DFT results

perovskite strontium chromite, face: (0 0 1)
functional: the study of a magnetic slab (r2SCAN)
excess magnetic moment of the highest-moment element at the surface relative to the bulk: -0.31 μB